Computed values

Q: What does r²SCAN+rVV10 give for the band of the Si-O stretch of OH bonded to Si (mixed with the bend of OH bonded to Si; the higher in wavenumber of 2 such; one mode per cell) at the reacting site after the step O-H* + SiMe3Cl → O-SiMe3* + HCl on amorphous SiO2 with 4.1 OH per nm² (1.5 nm² cell) (remark: one small patch, and a learned potential made the glass; the product may have lower forms)?
A: The d_avg of the bonds involved in the stretching mode is 1.595 angstrom, the Cartesian interatomic force constant along the bond is 31.9 eV/Å² and the portion of the band attributable to the stated motion is 53 %.

Q: What does rev-vdW-DF2 give for the band of the Si-H stretch of SiH bonded to three Si (2 modes per cell) at the reacting site before the step SiH2Cl2(g) → SiHCl2* + H* (at two neighbouring top atoms (bare Si and bare Si)) on otherwise H-terminated Si(111) (A_cell = 1.2 nm²)?
A: The d_avg of the bonds involved in the stretching mode is 1.508 angstrom.